DFT results

- amorphous InGaZnO4 of low density (5.24 g/cm³), Ga atom (bonded to 5 O; 3.30 Å from the defect) at interstitial H (charge -1; as H on metal; nearest metals Ga at 1.6 Å, Zn at 1.8 Å, Ga at 3.0 Å, Zn at 3.2 Å and Ga at 3.3 Å): r2SCAN meta-GGA (remark: such values missed their lab check; a learned potential made the glass; usually not the lowest form at this charge) gallium-71 quadrupolar coupling C_Q 13.0 MHz, η (EFG) 0.35
- amorphous In-Ga-Zn-O (In:Ga:Zn = 2:2:1), Ga atom (bonded to 5 O at 1.87 to 2.08 Å), melt-quench model no. 5, without defects: r2SCAN meta-GGA (remark: such values missed their lab check; a learned potential made the glass) gallium-71 quadrupolar coupling C_Q -25.8 MHz, η (EFG) 0.18
- a-GaZnO (Ga:Zn = 5:1), Ga atom (bonded to 4 O at 1.78 to 1.90 Å), melt-quench model no. 1, without defects: LAK on r2SCAN geometries (remark: such values missed their lab check; a learned potential made the glass; the sign means little, as η is near 1) gallium-71 quadrupolar coupling C_Q -16.3 MHz
- amorphous In-Ga-Zn-O (In:Ga:Zn = 1:4:1), Ga atom (bonded to 4 O; 3.82 Å from the defect) at interstitial H (charge -1; as a hydroxyl; nearest metals Ga at 2.4 Å, Zn at 2.5 Å, Zn at 2.5 Å, Ga at 2.8 Å and In at 3.0 Å): HSE06 on r2SCAN geometries (remark: such values missed their lab check; a learned potential made the glass; it may ionize in a larger cell; metals trap two of the electrons, and in HSE06 such forms are almost never as stable as charge +1) gallium-71 quadrupolar coupling C_Q -18.2 MHz
- amorphous In-Ga-Zn-O (In:Ga:Zn = 4:2:3), Ga atom (bonded to 4 O; 3.93 Å from the defect) at an O vacancy holding one H (charge -1; as H on metal; the missing O was bonded to 3 In and 1 Zn; nearest metals In at 2.2 Å, In at 2.2 Å, Zn at 2.3 Å, In at 2.3 Å and Ga at 3.2 Å): LAK on r2SCAN geometries (remark: such values missed their lab check; a learned potential made the glass; it may ionize in a larger cell; metals trap two of the electrons, and in HSE06 such forms are almost never as stable as charge +1) gallium-71 quadrupolar coupling C_Q 16.4 MHz
- amorphous In-Ga-Zn-O (In:Ga:Zn = 1:3:6), Ga atom (bonded to 4 O; 3.09 Å from the defect) at an O vacancy (charge 0; the missing O was bonded to 2 Ga and 1 Zn; nearest metals Ga at 1.3 Å, Ga at 1.7 Å, Zn at 2.3 Å, Ga at 3.1 Å and Zn at 3.1 Å): HSE06 on r2SCAN geometries (remark: such values missed their lab check; a learned potential made the glass) gallium-71 quadrupolar coupling C_Q -15.4 MHz
- glassy Ga2O3, Ga atom (bonded to 5 O at 1.88 to 2.00 Å), melt-quench model no. 4, without defects: LAK on r2SCAN geometries (remark: such values missed their lab check; a learned potential made the glass) gallium-71 quadrupolar coupling C_Q 17.2 MHz
- amorphous In-Ga-Zn-O (In:Ga:Zn = 1:2:1), Ga atom (neighbours O at 1.86, 1.87, 1.88 and 1.93 Å; nearest metal Ga at 2.89 Å; 2.59 Å from the defect) at an O vacancy (charge +2; the missing O was bonded to 1 In and 2 Ga; nearest metals Ga at 2.0 Å, In at 2.4 Å, Ga at 2.6 Å, Zn at 2.6 Å and In at 3.2 Å): LAK on r2SCAN geometries (remark: such values missed their lab check; a learned potential made the glass; includes a lasting rearrangement of the glass) gallium-71 quadrupolar coupling C_Q 29.1 MHz, η (EFG) 0.74
- amorphous In-Ga-Zn-O (In:Ga:Zn = 1:1:4), Ga atom (bonded to 4 O; 3.37 Å from the defect) at interstitial H (charge -1; as a hydroxyl; nearest metals Zn at 2.2 Å, Zn at 2.4 Å, Zn at 2.4 Å, Ga at 2.6 Å and In at 2.9 Å): HSE06 on r2SCAN geometries (remark: such values missed their lab check; a learned potential made the glass; it may ionize in a larger cell; metals trap two of the electrons, and in HSE06 such forms are almost never as stable as charge +1) gallium-71 quadrupolar coupling C_Q 16.0 MHz
- amorphous In-Ga-Zn-O (In:Ga:Zn = 4:1:1), Ga atom (bonded to 5 O; 3.35 Å from the defect) at interstitial H (charge -1; as H on metal; nearest metals In at 1.8 Å, Zn at 2.1 Å, In at 2.6 Å, Zn at 2.8 Å and In at 3.0 Å): HSE06 on r2SCAN geometries (remark: such values missed their lab check; a learned potential made the glass; usually not the lowest form at this charge) gallium-71 quadrupolar coupling C_Q 24.1 MHz
- a-GaZnO (Ga:Zn = 1:1), Ga atom (bonded to 4 O; to 5 O without the defect; 3.71 Å from the defect) at an O vacancy (charge +2; the missing O was bonded to 1 Ga and 3 Zn; nearest metals Zn at 2.0 Å, Zn at 2.3 Å, Zn at 2.5 Å, Ga at 3.2 Å and Ga at 3.2 Å): r2SCAN meta-GGA (remark: such values missed their lab check; a learned potential made the glass; includes a lasting rearrangement of the glass) gallium-71 quadrupolar coupling C_Q -28.1 MHz, η (EFG) 0.30
- amorphous In-Ga-Zn oxide (In:Ga:Zn = 1:1:2), Ga atom (bonded to 4 O at 1.82 to 1.90 Å), defect-free, quenched sample 2: r2SCAN with semicore states (remark: such values missed their lab check; a learned potential made the glass) gallium-71 quadrupolar coupling C_Q 25.0 MHz
- amorphous In-Ga-Zn-O (In:Ga:Zn = 1:3:2), Ga atom (bonded to 4 O; 3.58 Å from the defect) at an O vacancy holding two H (charge +2; as one H on metal and a hydroxyl; the missing O was bonded to 2 Ga and 1 Zn; nearest metals Ga at 1.7 Å, Zn at 1.9 Å, Ga at 2.5 Å, Ga at 3.1 Å and In at 3.5 Å): r2SCAN meta-GGA (remark: such values missed their lab check; a learned potential made the glass) gallium-71 quadrupolar coupling C_Q 17.1 MHz, η (EFG) 0.50
- a-InGaO (In:Ga = 3:1), Ga atom (bonded to 4 O; 3.02 Å from the defect) at interstitial H (charge -1; as H on metal; nearest metals In at 1.9 Å, In at 2.0 Å, Ga at 3.0 Å, In at 3.1 Å and In at 3.4 Å): LAK on r2SCAN geometries (remark: such values missed their lab check; a learned potential made the glass; usually not the lowest form at this charge; includes a lasting rearrangement of the glass) gallium-71 quadrupolar coupling C_Q -14.7 MHz
- amorphous In-Ga-Zn-O (In:Ga:Zn = 2:1:2), Ga atom (bonded to 5 O; 2.29 Å from the defect) at interstitial H (charge +1; as a hydroxyl; nearest metals Ga at 2.3 Å, Zn at 2.4 Å, Ga at 2.5 Å, Ga at 2.9 Å and In at 3.3 Å): LAK on r2SCAN geometries (remark: such values missed their lab check; a learned potential made the glass; includes a lasting rearrangement of the glass) gallium-71 quadrupolar coupling C_Q -10.2 MHz
- a-GaZnO (Ga:Zn = 2:1), Ga atom (bonded to 5 O; 3.58 Å from the defect) at interstitial H (charge -1; as H on metal; nearest metals Ga at 1.6 Å, Ga at 1.9 Å, Ga at 2.6 Å, Zn at 2.7 Å and Zn at 3.2 Å): LAK on r2SCAN geometries (remark: such values missed their lab check; a learned potential made the glass; usually not the lowest form at this charge) gallium-71 quadrupolar coupling C_Q 15.9 MHz